First-principles data

crystal & case & functional & remark & result \\
\hline
gaseous SnCl2(NMe2)2 & name: dichlorobis(dimethylamido)tin & G0W0@ωB97X-D3(BJ)//ωB97X-D3(BJ) & not checked against measurements & binding energy of occupied level 14 (counted from the highest, with levels of like energy grouped) 16.2 eV; binding energy of occupied level 15 (counted from the highest, with levels of like energy grouped) 17.3 eV; binding energy of occupied level 16 (counted from the highest, with levels of like energy grouped) 20.3 eV; binding energy of occupied level 17 (counted from the highest, with levels of like energy grouped) 20.7 eV; binding energy of occupied level 18 (counted from the highest, with levels of like energy grouped) 23.2 eV; binding energy of occupied level 19 (counted from the highest, with levels of like energy grouped) 24.7 eV \\
gaseous SbH2(NiPr2) & name: (diisopropylamido)dihydridoantimony & G0W0@ωB97X-D3(BJ)//ωB97X-D3(BJ) & not checked against measurements & binding energy of occupied level 14 (counted from the highest, with levels of like energy grouped) 16.3 eV; binding energy of occupied level 15 (counted from the highest, with levels of like energy grouped) 17.4 eV; binding energy of occupied level 16 (counted from the highest, with levels of like energy grouped) 18.8 eV; binding energy of occupied level 17 (counted from the highest, with levels of like energy grouped) 19.8 eV; binding energy of occupied level 18 (counted from the highest, with levels of like energy grouped) 22.3 eV; binding energy of occupied level 19 (counted from the highest, with levels of like energy grouped) 23.1 eV \\
gaseous SnCl4(NMe3) & name: tetrachloro(trimethylamine)tin & G0W0@ωB97X-D3(BJ)//ωB97X-D3(BJ) & not checked against measurements & binding energy of occupied level 14 (counted from the highest, with levels of like energy grouped) 21.2 eV; binding energy of occupied level 15 (counted from the highest, with levels of like energy grouped) 23.9 eV; binding energy of occupied level 16 (counted from the highest, with levels of like energy grouped) 24.1 eV; binding energy of occupied level 17 (counted from the highest, with levels of like energy grouped) 24.8 eV; binding energy of occupied level 18 (counted from the highest, with levels of like energy grouped) 25.3 eV; binding energy of occupied level 19 (counted from the highest, with levels of like energy grouped) 30.2 eV \\
gaseous GaH(NMe2)2 & name: bis(dimethylamido)hydridogallium & G0W0@ωB97X-D3(BJ)//ωB97X-D3(BJ) & not checked against measurements & binding energy of occupied level 14 (counted from the highest, with levels of like energy grouped) 22.6 eV; binding energy of occupied level 15 (counted from the highest, with levels of like energy grouped) 22.8 eV; binding energy of occupied level 16 (counted from the highest, with levels of like energy grouped) 25.5 eV; binding energy of occupied level 17 (counted from the highest, with levels of like energy grouped) 27.4 eV \\